* Ba2TlNbO6 [R-3]: DFT-HSE06 atomic volume 14.8 Å^3/atom
* C2H8MgN2O4Te2 [#14], P = 8 GPa: HSE06+D3 atomic volume 10.7 Å^3/atom